DFT results

With r2SCAN+U, we obtain for Ba2VO4 [P21/c] an electron DOS effective mass of 11 m0, an effective density of states in the conduction band at room temperature of 9e+20 cm⁻³, an energy offset of the next same-spin conduction band of 0.00 eV, a hole effective mass of 19 m0, a m*_DOS,h of 16 m0 and a 300 K effective density of valence-band states NV of 1.5e+21 cm⁻³.
With r2SCAN+rVV10, we obtain for CH3NdO7S [P43, No. 78] an electron DOS effective mass of 7.3 m0, an effective density of states in the conduction band at room temperature of 4.9e+20 cm⁻³, an energy separation to the next conduction band of 0.02 eV, a hole effective mass of 4.1 m0, a m*_DOS,h of 3.6 m0 and a 300 K effective density of valence-band states NV of 1.7e+20 cm⁻³.
With r2SCAN+rVV10, we obtain for Rb2LiYbCl6 [Fm-3m, No. 225] an electron DOS effective mass of 13 m0, an effective density of states in the conduction band at room temperature of 1.2e+21 cm⁻³, a hole effective mass of 2.7 m0, a m*_DOS,h of 7.8 m0, a 300 K effective density of valence-band states NV of 5.5e+20 cm⁻³ and a splitting between the top valence band and the next same-spin band of 0.00 eV.
Calculations on Li3BrCl2 [Fdd2, No. 43] with r2SCAN yield an electron DOS effective mass of 0.48 m0, an effective density of states in the conduction band at room temperature of 8.4e+18 cm⁻³, an energy separation to the next conduction band of 0.40 eV, a hole effective mass of 4.4 m0, a m*_DOS,h of 4.4 m0 and a 300 K effective density of valence-band states NV of 2.3e+20 cm⁻³.
Calculations on C14H16N2O3S [Pc, No. 7] with r2SCAN+rVV10 yield an electron DOS effective mass of 8.0 m0, an effective density of states in the conduction band at room temperature of 5.6e+20 cm⁻³, an energy separation to the next conduction band of 0.00 eV, a hole effective mass of 9.5 m0, a m*_DOS,h of 8.4 m0 and a 300 K effective density of valence-band states NV of 6.1e+20 cm⁻³.
Calculations on potassium calcium bromide (KCaBr3) [Pnma, No. 62] with r2SCAN+rVV10 yield an electron DOS effective mass of 0.36 m0, an effective density of states in the conduction band at room temperature of 5.4e+18 cm⁻³, an energy separation to the next conduction band of 0.27 eV, a hole effective mass of 3.9 m0, a m*_DOS,h of 4.1 m0 and a 300 K effective density of valence-band states NV of 2.1e+20 cm⁻³.
Calculations on YAgSnS3 [Pnma, No. 62] with r2SCAN yield an electron DOS effective mass of 2.7 m0, an effective density of states in the conduction band at room temperature of 1.1e+20 cm⁻³, an energy separation to the next conduction band of 0.00 eV, a hole effective mass of 0.90 m0, a m*_DOS,h of 0.88 m0 and a 300 K effective density of valence-band states NV of 2.1e+19 cm⁻³.
With r2SCAN+rVV10, we obtain for Tl2Y2US6 [C2/m, No. 12] an electron DOS effective mass of 5.2 m0, an effective density of states in the conduction band at room temperature of 3e+20 cm⁻³, an energy offset of the next same-spin conduction band of 0.19 eV, a hole effective mass of 31 m0, a m*_DOS,h of 15 m0 and a 300 K effective density of valence-band states NV of 1.5e+21 cm⁻³.
Calculations on 6H-Ba3CaRu2O9 with r2SCAN yield an electron DOS effective mass of 13 m0, an effective density of states in the conduction band at room temperature of 1.1e+21 cm⁻³, an energy offset of the next same-spin conduction band of 0.00 eV, a hole effective mass of 4.3 m0, a m*_DOS,h of 7.0 m0 and a 300 K effective density of valence-band states NV of 4.7e+20 cm⁻³.
With r2SCAN+U, we obtain for NiV2O4(SeO3)2 [P-1] an electron DOS effective mass of 7.6 m0, an effective density of states in the conduction band at room temperature of 5.3e+20 cm⁻³, an energy offset of the next same-spin conduction band of 0.01 eV, a hole effective mass of 2.0 m0, a m*_DOS,h of 2.3 m0 and a 300 K effective density of valence-band states NV of 8.5e+19 cm⁻³.
Calculations on C4H12O3Si [P21/c, No. 14] with r2SCAN+rVV10 yield an electron DOS effective mass of 1.2 m0, an effective density of states in the conduction band at room temperature of 3.3e+19 cm⁻³, an energy separation to the next conduction band of 0.22 eV, a hole effective mass of 11 m0, a m*_DOS,h of 14 m0 and a 300 K effective density of valence-band states NV of 1.3e+21 cm⁻³.
Calculations on FrMnP [P4/nmm, No. 129] with r2SCAN+rVV10 yield an electron DOS effective mass of 0.34 m0, an effective density of states in the conduction band at room temperature of 5.1e+18 cm⁻³, an energy offset of the next same-spin conduction band of 0.05 eV, a hole effective mass of 0.81 m0, a m*_DOS,h of 2.6 m0 and a 300 K effective density of valence-band states NV of 1e+20 cm⁻³.
Calculations on Ba2CaSeO6 [Fm-3m, No. 225] with r2SCAN yield an electron DOS effective mass of 0.55 m0, an effective density of states in the conduction band at room temperature of 1e+19 cm⁻³, an energy separation to the next conduction band of 2.31 eV, a hole effective mass of 2.6 m0, a m*_DOS,h of 8.2 m0 and a 300 K effective density of valence-band states NV of 5.9e+20 cm⁻³.
Calculations on SnB2S4 [P21/c] with r2SCAN yield an electron DOS effective mass of 0.81 m0, an effective density of states in the conduction band at room temperature of 1.8e+19 cm⁻³, an energy separation to the next conduction band of 0.14 eV, a hole effective mass of 1.4 m0, a m*_DOS,h of 3.1 m0 and a 300 K effective density of valence-band states NV of 1.4e+20 cm⁻³.
Calculations on C14H6Br2S4 [P21/c, No. 14] with r2SCAN+rVV10 yield an electron DOS effective mass of 3.5 m0, an effective density of states in the conduction band at room temperature of 1.7e+20 cm⁻³, an energy separation to the next conduction band of 0.00 eV, a hole effective mass of 6.2 m0, a m*_DOS,h of 6.5 m0 and a 300 K effective density of valence-band states NV of 4.2e+20 cm⁻³.
Calculations on Cs4PbU3S12 [Im-3m, No. 229] with r2SCAN+rVV10 yield an electron DOS effective mass of 8.1 m0, an effective density of states in the conduction band at room temperature of 5.8e+20 cm⁻³, an energy separation to the next conduction band of 0.00 eV, a hole effective mass of 0.67 m0, a m*_DOS,h of 3.3 m0 and a 300 K effective density of valence-band states NV of 1.5e+20 cm⁻³.
With r2SCAN, we obtain for EuBr2·H2O [Pnma, No. 62] an electron DOS effective mass of 0.27 m0, an effective density of states in the conduction band at room temperature of 3.4e+18 cm⁻³, an energy offset of the next same-spin conduction band of 0.00 eV, an energy separation to the opposite-spin conduction band minimum of 0.31 eV and a splitting between the top valence band and the next same-spin band of 0.00 eV.
With r2SCAN+U, we obtain for Na4CrSbO6 [C2, No. 5] an electron DOS effective mass of 0.50 m0, an effective density of states in the conduction band at room temperature of 9e+18 cm⁻³, an energy offset of the next same-spin conduction band of 0.67 eV, a hole effective mass of 20 m0, a m*_DOS,h of 12 m0 and a 300 K effective density of valence-band states NV of 1.1e+21 cm⁻³.
With r2SCAN+rVV10, we obtain for C14H10O2 [P-1, No. 2] an electron DOS effective mass of 11 m0, an effective density of states in the conduction band at room temperature of 9.1e+20 cm⁻³, an energy separation to the next conduction band of 0.00 eV, a hole effective mass of 11 m0, a m*_DOS,h of 12 m0 and a 300 K effective density of valence-band states NV of 1e+21 cm⁻³.
Calculations on Rb2Zn2SnTe4 [C2/m, No. 12] with r2SCAN+rVV10 yield an electron DOS effective mass of 0.86 m0, an effective density of states in the conduction band at room temperature of 2e+19 cm⁻³, an energy separation to the next conduction band of 0.90 eV, a hole effective mass of 0.66 m0, a m*_DOS,h of 2.7 m0 and a 300 K effective density of valence-band states NV of 1.1e+20 cm⁻³.
Calculations on Rb2HgTeS [P21/m, No. 11] with r2SCAN+rVV10 yield an electron DOS effective mass of 0.33 m0, an effective density of states in the conduction band at room temperature of 4.8e+18 cm⁻³, an energy separation to the next conduction band of 0.30 eV, a hole effective mass of 0.56 m0, a m*_DOS,h of 1.3 m0 and a 300 K effective density of valence-band states NV of 3.6e+19 cm⁻³.
Calculations on Am2Zr7O16 [R-3, No. 148] with r2SCAN yield an electron DOS effective mass of 2.3 m0, an effective density of states in the conduction band at room temperature of 9e+19 cm⁻³, an energy offset of the next same-spin conduction band of 0.15 eV, an energy separation to the opposite-spin conduction band minimum of 0.22 eV, a hole effective mass of 46 m0 and a m*_DOS,h of 16 m0.
Calculations on PbFe(TeO3)2 [C2/c, No. 15] with r2SCAN+U+rVV10 yield an electron DOS effective mass of 0.68 m0, an effective density of states in the conduction band at room temperature of 1.4e+19 cm⁻³, an energy offset of the next same-spin conduction band of 0.63 eV, an energy separation to the opposite-spin conduction band minimum of 0.05 eV, a hole effective mass of 13 m0 and a m*_DOS,h of 10 m0.
With r2SCAN+rVV10, we obtain for Tl2TaCl6 [C2/m, No. 12] an electron DOS effective mass of 3.5 m0, an effective density of states in the conduction band at room temperature of 1.6e+20 cm⁻³, an energy offset of the next same-spin conduction band of 0.02 eV, a hole effective mass of 7.4 m0, a m*_DOS,h of 8.0 m0 and a 300 K effective density of valence-band states NV of 5.7e+20 cm⁻³.